DFT results

With r²SCAN, we obtain for an O atom (bonded to 2 In, 1 Ga and 1 Zn; 2.50 Å from the defect) at interstitial H (charge -1; as H on metal; nearest metals Zn at 1.7 Å, Ga at 1.7 Å, Zn at 2.8 Å, Zn at 2.9 Å and Ga at 3.1 Å) in amorphous In-Ga-Zn-O (In:Ga:Zn = 5:1:3) (remark: not checked against measurements; a learned potential made the glass; usually not the lowest form at this charge; includes a lasting rearrangement of the glass; without the cell's charged background, about 0.2 eV higher per unit of positive charge; with the core hole its sign may differ) an O 1s binding energy shift without final-state effects, relative to the O average in the defect-free film of -0.11 eV and a change in the atom's initial-state O 1s binding energy on introducing the defect of -0.13 eV.
Calculations on a Zn atom (bonded to 4 O; 2.60 Å from the defect) at interstitial H (charge +1; as a hydroxyl; nearest metals Zn at 2.6 Å, Zn at 2.6 Å and In at 3.1 Å) in amorphous InGaZnO4 of low density (4.75 g/cm³) with r²SCAN (remark: such values missed their lab check; a learned potential made the glass; the sign means little, as η is near 1) yield a nuclear quadrupole coupling constant C_Q of ⁶⁷Zn of 15.0 MHz and an electric-field-gradient (EFG) asymmetry η of 0.98.